- YFeB (P4/nmm): DFT-PBEsol (remark: doubtful: it relaxed to a cell whose proportions differ from the given one's by over 8%) net magnetic moment 0.27 μB/atom
- 1T-VS2 (P-3m1), +2.25% shear, axes [11-20] and [0001]: LDA (VWN) net magnetic moment 0.00 μB/atom
- TiCu (P21/m), keeping the TiPt lattice: DFT (LDA) net magnetic moment 0.06 μB/atom
- Mn3Al (Fm-3m): hybrid DFT (HSE06) (remark: not the ground state; doubtful) net magnetic moment 1.59 μB/atom
- MnFe2Co3 (P4/mmm): LDA (VWN) net magnetic moment 2.21 μB/atom
- MgMnNi4Au2N2 (I4/mmm), -2% biaxial strain in the (100) plane: hybrid DFT (HSE06) (remark: not the ground state) net magnetic moment 0.56 μB/atom
- ReRhCoSi (F-43m): DFT (r2SCAN) net magnetic moment 1.13 μB/atom
- CoPd5 (P-62m): HSEsol net magnetic moment 0.67 μB/atom